Simulation summary

Compound & Symmetry & Case & Method & Remark & Result \\
\hline
adsorbate-free wurtzite-type ZnO(10$\bar{1}$0) & - & O atom (in C3H7O; bonded to C, and to 2 Zn of the surface) of the adsorbed product of the step Ti(OiPr)4 → Ti(OiPr)3* + OiPr*, at a coverage of 0.75/nm² & r2SCAN ΔSCF on r2SCAN+rVV10 geometries & its lab check passed, but had no case like this; the product may have lower forms & O 1s binding energy (referenced to the vacuum level of the adsorbate-free surface, calibrated to one measured line) 535.70 eV; ΔBE(O 1s) vs. the substrate peak 0.23 eV; O 1s BE shift from the substrate line (initial-state part only) -0.39 eV; O 1s final-state shift vs. the substrate line 0.62 eV \\
zinc blende gallium arsenide & - & Sb substitutional on Ga (SbGa), net magnetization 0 μB (q = +2), 1 μB (q = +1) & hybrid DFT (HSE06) & such values missed their lab check & free-to-bound emission linewidth at 0 K (electron capture in charge state +2) 0.14 eV; FWHM at 0 K of the luminescence from hole capture by a centre of charge +1 0.14 eV \\
bixbyite indium oxide & - & Ga–N complex (GaIn–NO), charge +2, C1 symmetry, local vibrational mode: the highest of 2, mainly a stretch of O-N & DFT (r2SCAN) & - & mode kinetic energy fraction on the defect N 0.51; mode kinetic energy fraction on O at 1.37 Å from the defect's N 0.48; angle between ⟨111⟩ and the displacement of the defect N atom 13 deg \\
reaction Al(CH3)3Cl* + ZrCpCl2* → Zr(CH3)CpCl2* + Al(CH3)2Cl* on Al-terminated D023-ZrAl3(110) & - & - & rev-vdW-DF2 & - & d$_{TS}$(Al-C), breaking bond 2.68 Å; C-Zr separation at the saddle point for the nascent bond 2.37 Å; ν$_{imag}$ of the transition state (magnitude, slab frozen) 69 cm⁻¹; q$_{Bader}$(ads) at the TS -1.07 e; zero-point energy correction to the forward activation energy 0.01 eV \\
niobium disilicide & P6$_2$22, no. 180 & Mn substitutional on Nb (MnNb) & RPBE on r2SCAN geometries & not checked against measurements & defect formation energy of dissolved Mn, chemical potentials fixed by bulk Mn and bulk Nb 1.45 eV \\
hydroxylated monoclinic HfO2(-111), with 2.3 terminal OH and 2.3 bridging OH per nm² & - & band of the O-H stretch of hydrogen-bonded OH bonded to two Hf (the higher in wavenumber of 2 such; one mode per cell) at the reacting site after the step O-H* + O-Hf(OH)3* → (O)2Hf(OH)2* + H2O (earlier: HfCl4 binds at O-H and loses Cl as HCl, then H2O replaces the grafted group's Cl with OH, releasing HCl (three times)), 1.3 nm² cell & DFT (PBEsol) & the product may have lower forms & average interatomic distance in the bonds that stretch 0.997 Å \\
rutile SnO2 & P42/mnm & W on Sn's site, charge +1, spin 1/2, about D2h symmetry, nucleus: O with 3 Sn at 2.06 to 2.08 Å, 3.8 Å from the atom with the most spin, mean of 4 alike & r2SCAN on HSE06 geometries & sensitive to the k-mesh; in a test radical the isotropic part was over 25% off the all-electron value & isotropic part of the ¹⁷O hyperfine tensor -9.28 MHz; A$_{dip}$(¹⁷O) (A∥ = A$_{iso}$ + 2A_dip) -1.35 MHz \\
surface-hydroxylated (0001) α-Al$_2$O$_3$ (areal density of bridging OH = 15.3 nm⁻²) & - & intact adsorbed W(NtBu)2(NMe2)2, at a coverage of 0.73/nm² & r2SCAN on r2SCAN+rVV10 geometries & - & vacuum level (VL) shift due to the adsorbate, referenced to the adsorbate-free surface -0.07 eV \\
the reaction Al(CH3)3* → Al(CH3)2* + CH3* on Al-terminated Al3Ta(110) precovered with 8.6 CH3O per nm² & - & 1.4 nm² cell & RPBE//rev-vdW-DF2 & an adsorbed state may be short-lived; the layer has a lower arrangement that the search missed; the saddle has no imaginary mode on a rigid slab; the surface itself rearranges; the layer rearranges into a higher form than its reference, and a lower one may exist; getting through the layer probably has a higher barrier; the reactant is unbound in this method, so this means little & activation barrier relative to the adsorbed reactant 3.68 eV \\
Si(100)-(2×1), with one H on each dimer atom & - & band of the skeletal bend at N bonded to two C and Hf (mixed with the skeletal bend at Hf bonded to three N and Si; the 2nd highest in wavenumber of 3 such; one mode per cell) at the reacting site after the step Si-H* + Hf(NEt2)4 → Si-Hf(NEt2)3* + HNEt2, 1.2 nm² cell & DFT (PBEsol) & not checked against measurements; the product may have lower forms; rough, from few k-points & sum of the two in-plane components of the infrared intensity per cell 34 km/mol \\
α-Ga$_2$O$_3$ (R-3c) containing 2.6×10²¹ cm⁻³ substitutional Sb on Ga sites (6.25% site fraction) & - & neutral dopants in a periodic supercell, undoped r2SCAN lattice parameters, without SOC & DFT (r2SCAN) & not checked against measurements; one dopant per cell can't show mixed charge states & number of delocalized host-band carriers per dopant atom 0.00 \\
As DB with one Al, one Ga and one In back bond near the Al$_2$O$_3$/As-terminated In$_{0.5}$Ga$_{0.5}$As(001) interface & - & 1.1 Å into the In0.5Ga0.5As from interface 1, the upper As-terminated (001) face of In0.5Ga0.5As against Al2O3, total charge 0, reaction: among the atoms of As-H + HF, a step that breaks As-H, Al-O and F-H and forms As-As, O-Al, O-Al, Al-O, Al-O and H-H & r2SCAN+rVV10 & one path at one site in one model; an end point may not be fully relaxed; may include a change elsewhere in the stack; not checked against measurements & ΔE = E$_{final}$ − E$_{initial}$ -1.50 eV \\
monoclinic gallium oxide & - & Au substitutional on Ga (AuGa), Ga site with O coordination number 6 and average bond distance 2.00 Å, supercell moment 1 μB for charge -1, 0 μB for charge -2 & hybrid DFT (HSE06) & it has rearranged away from the named sites; a lower electronic state was found; such energies were too low in their lab check & E$_{opt}$ (vertical), electron photoionization to the conduction band from charge -2 2.24 eV \\
gas-phase adduct of HfCl$_4$ with CH$_3$SH preceding protonolysis to Hf(CH$_3$S)Cl$_3$ and HCl & - & calculated as a singlet & PBE0-D3(BJ)//ωB97X-D3(BJ) & not checked against measurements & enthalpy relative to the separated reactants at 298 K -59.5 kJ mol⁻¹ \\
P in-diffusion at Si-terminated CoSi$_2$(111) & - & from the most stable adsorbed state of P to its most stable absorbed state at depth ≤ 2.58 Å, at 2.0 atoms/nm² & r2SCAN+rVV10 + harmonic transition-state theory on rescaled rev-vdW-DF2 geometries and vibrations & not checked against measurements; the thin clean slab is slightly more stable with its upper planes slid; the saddle leads to a state with a displaced host atom & log₁₀ k (T = 200 °C, k in s⁻¹) -25.5; log₁₀ k (T = 300 °C, k in s⁻¹) -18.9; log₁₀ k (T = 400 °C, k in s⁻¹) -14.2 \\
SiH$_2$CH$_3$ on Co/Si-terminated CoSi(100) with 13.7 preadsorbed Si atoms per nm² & - & A = 1.17 nm² & optB88-vdW//rev-vdW-DF2 & the same calculation in rev-vdW-DF2 missed its lab check on clean surfaces & formation energy referenced to gas-phase CH$_4$, SiH$_4$ and H$_2$ -0.67 eV; ΔΔE_ads vs. clean surface (positive = weaker binding) 0.19 eV \\
clean (100) surface of germanium with p(2×2) ordering of buckled dimers & - & C atom (in C2H5; bonded to 2 H and C, and to Ge of the surface; one of 2 alike) of the adsorbed product of the step ZnEt* → Zn* + Et* (earlier: ZnEt2 dissociates at its bond to Et), at a coverage of 0.78/nm² & r2SCAN ΔSCF on r2SCAN+rVV10 geometries & not checked against measurements; the product may have lower forms & C 1s binding energy shift vs. C bonded to 3 H and C in gas-phase DEZ -1.65 eV; initial-state part of the C 1s shift (relative to C bonded to 3 H and C in gaseous ZnEt2) 1.01 eV; final-state (screening) part of the C 1s shift relative to C bonded to 3 H and C in gaseous ZnEt2 -2.66 eV \\
GaN(0001), with OH on three in four of the top Ga atoms and H2O on the rest, after adsorbing 7.6 HCl per nm² & - & 1.05 nm² cell & r2SCAN+rVV10 & a rebuilt layer, which a real surface needn't reach; the polar slab has an unscreened field; the starting surface has a lower form & mean Bader charge before the modification, lifted surface N bonded to 3 H of the added atoms -1.66 e; mean net Bader charge after modification, lifted surface N atoms bonded to 3 added H atoms -1.12 e \\
the aqueous oxidation of the Ga-P bond of Ga(OH)2(H2O)-PH2 (a cluster model of GaP) by H2O2 & - & 6 further explicit waters, etchant at 1 mol/L, multistep oxidation & ωB97M-V/SMD//B3LYP-D4 & this method missed its lab check; probably too high, as this functional overestimates saddles with a long O-O bond; includes the metal's uptake of water; the metal may hold too few waters & electronic energy of the third transition state relative to the separated reactants (P-O forms, Ga-P breaks, O-O breaks and H transfer) 37.6 kJ/mol \\
hexagonal lanthanum oxide & - & Al–F complex (AlLa–FO), charge +1, at a 6-fold site of O, Cs symmetry, local vibrational mode: the 4th highest of 4, mainly a stretch of O-Al & DFT (r2SCAN) & its lab check passed, but had no case like this & harmonic vibrational wavenumber 610 cm⁻¹ \\
O on N's site with added H near the interface of pseudomorphic Al0.25Ga0.75N on GaN(0001) & - & 4.2 Å into the GaN from interface 1, the Ga face, (0001), of GaN against Al0.25Ga0.75N & DFT (r2SCAN) & one site in one model; the passivant doesn't stay bonded at the defect; not checked against measurements & H binding energy (positive if bound) relative to interstitial H 5.3 Å into GaN, Fermi level at the GaN VBM -0.35 eV; dissociation energy to interstitial H 5.3 Å inside the GaN, Fermi level at the middle of the GaN band gap -0.35 eV; dissociation energy to interstitial H 5.3 Å inside the GaN, Fermi level at the bottom of the GaN conduction band 0.70 eV \\
pristine Pd(111) & - & surface Pd atom (bonded to 9 Pd, and to C of the adsorbate; 0.2 Å above the adsorbate-free surface's top heavy atom) beside the adsorbed product of the step AlMe3 → AlMe2* + Me*, at a coverage of 0.95/nm² & r2SCAN ΔSCF on r2SCAN+rVV10 geometries & its lab check passed, but had no case like this; the product may have lower forms & Pd 3d5/2 core-level binding energy relative to E$_F$ (calibrated against one experimental peak) 335.89 eV; ΔBE(Pd 3d5/2) vs. the substrate peak 0.80 eV; Pd 3d5/2 BE shift from the substrate line (initial-state part only) 0.31 eV; Pd 3d5/2 final-state shift vs. the substrate line 0.49 eV \\
hydrogen transfer from CHC* to the Sc/Si-terminated ScSi(010) surface (c < a < b axis convention) to give C2* and H* & - & - & rev-vdW-DF2 & - & d$_{TS}$(C-H), breaking bond 1.62 Å; ν$_{imag}$ of the transition state (magnitude, slab frozen) 860 cm⁻¹; q$_{Bader}$(ads) at the TS -2.29 e; zero-point energy correction to the forward activation energy -0.13 eV \\
reaction Al(CH3CH(CH2)CH3)3* → Al(CH3CH(CH2)CH3)2* + CH3CH(CH2)CH3* on Al-terminated RuAl(100) precovered with 6.2 CO per nm² & - & A = 1.61 nm² & harmonic transition-state theory on rev-vdW-DF2 & this method missed its lab check on clean surfaces' barriers; the layer rearranges into a higher form than its reference, and a lower one may exist; an adsorbed state may be short-lived; the barrier may be far too high, as the path may not begin at the reactant's lowest pose; only an estimate, as no saddle converged; may be too fast, as any rise to the separated fragments isn't counted & log₁₀ of the forward rate constant k$_f$ (s⁻¹) at 200 °C 0.6; log₁₀ of the forward rate constant k$_f$ (s⁻¹) at 300 °C 2.8; log₁₀ of the forward rate constant k$_f$ (s⁻¹) at 400 °C 4.3 \\
monoclinic zirconia & P2$_1$/c, no. 14 & Ti substitutional on Zr (TiZr), net magnetization 2 μB (q = +2), 1 μB (q = +1) & hybrid DFT (HSE06) & the same atoms are lower as another defect; such energies were too low in their lab check & vertical emission energy for recombination of a conduction band electron with the defect in charge state +2 3.53 eV \\
Ni3Al & Pm-3m & randomly placed Al atoms on Ni sites, 12.0 per 100 lattice sites, or 16% of the Ni sites, begun with parallel moments & LDA on PBEsol geometries & any ferromagnetism of this host is weak, and may not be real & mean absolute value of the on-site magnetic moments m$_i$ 0.00 Bohr magnetons; maximum magnitude of the on-site magnetic moment 0.00 Bohr magnetons \\
the reaction Ru(Me-amd)2(CO)2* → Ru(Me-amd)2(CO)* + CO* on Ru(10-15) precovered with 1.8 Me-amd per nm² & - & 1.69 nm² cell, Me-amd: N,N'-dimethylacetamidinate & rev-vdW-DF2 & this method missed its lab check on clean surfaces' barriers; any barrier to entering the layer is left out & saddle-point energy with respect to the gaseous reactant -3.54 eV \\
interstitially incorporated Rh in amorphous MgSiO$_3$ & - & charge state -1, averaged over the lowest-energy site in each cell & DFT (r2SCAN) & a learned potential made the glass & Rh Bader charge -0.72 e; total spin magnetic moment 0.0 Bohr magnetons \\
the reaction Si2Cl6* → 2 SiCl3* on Si-terminated PtSi(011) (axes b < a < c) precovered with 3.8 CH2CHCH2 per nm² & - & 1.58 nm² cell & harmonic transition-state theory on r2SCAN+rVV10//rev-vdW-DF2 & the same calculation in rev-vdW-DF2 missed its lab check on clean surfaces' barriers; the barrier may be too low, as DFT didn't follow the whole path; DFT didn't follow the whole path; may be too fast, as any rise to the separated fragments isn't counted & log₁₀ of the forward rate constant k$_f$ (s⁻¹) at 200 °C -3.0; log₁₀ of the forward rate constant k$_f$ (s⁻¹) at 300 °C -0.2; log₁₀ of the forward rate constant k$_f$ (s⁻¹) at 400 °C 1.7; log10(s$_r$) at 300 °C, with s$_r$ the reactive sticking coefficient without blocking by the layer -11.9 \\
dissociation of SiClI* into SiI* and Cl* on the Si-terminated HfSi(210) surface (lattice parameters b < c < a) & - & - & harmonic transition-state theory on optB88-vdW//rev-vdW-DF2 & the same calculation in rev-vdW-DF2 missed its lab check on barriers & log₁₀ of the forward rate constant k$_f$ (s⁻¹) at 200 °C 11.9; log₁₀ of the forward rate constant k$_f$ (s⁻¹) at 300 °C 12.0; log₁₀ of the forward rate constant k$_f$ (s⁻¹) at 400 °C 12.2; log10 k$_b$ (s⁻¹ per site, unit coverages) at 300 °C 9.3 \\
β-ZrF4(100) with one added ZrF4 unit & - & ligand transfer F* + SiCl4 → Cl* + SiFCl3, which hands Cl to the added Zr atom (originally bonded to 6 F; already with 2 Cl in place of as many F), 1.54 nm² cell & rev-vdW-DF2//r2SCAN+rVV10 & not checked against measurements & E$_{ads}$ before reaction (negative = bound) -0.39 eV; reaction energy to the adsorbed products, referenced to the separated reactants, excluding desorption 0.08 eV; overall reaction energy for the lowest-energy surface structure found, separated reactants to separated products -0.23 eV \\
a-In-Ga-Zn-O (In:Ga:Zn = 1:1:4) containing an H_i defect & - & E$_F$ = E$_{CBM}$, μ = ½E(H$_2$) & HISS & a learned potential made the glass; not checked against measurements & inter-sample standard deviation of the defect formation energy at its most stable site, charge +1 0.20 eV \\